DFT results

* monoclinic HfO₂, Li-Ti pair (Liᵢ–Ti_Hf), charge -1, spin 1, about C1 symmetry, nucleus: O with 2 Hf at 2.00 to 2.08 Å, 1 Li at 2.07 Å and 1 Ti at 2.19 Å, 2.19 Å from the atom with the most spin: r2SCAN on HSE06 geometries (remark: in a test radical the isotropic part was over 25% off the all-electron value) Fermi contact hyperfine coupling a_iso of ¹⁷O -0.05 MHz, electron–nuclear dipolar coupling constant T for ¹⁷O (A∥ = A_iso + 2T) -0.68 MHz
* monoclinic ZrO₂, N-Al pair (N_O–Al_Zr), charge -1, spin 1/2, on the O site with 3 Zr at a mean 2.09 Å, about C1 symmetry, nucleus: O with 1 Al at 1.86 Å and 2 Zr at 2.02 to 2.14 Å, 2.76 Å from the atom with the most spin: PBEsol on HSE06 geometries (remark: this charge is never the stable one) Fermi contact hyperfine coupling a_iso of ¹⁷O -4.97 MHz, electron–nuclear dipolar coupling constant T for ¹⁷O (A∥ = A_iso + 2T) -3.60 MHz, quadrupolar coupling constant χ of oxygen-17 -0.71 MHz, Voronoi atomic spin population ρ 0.022 electrons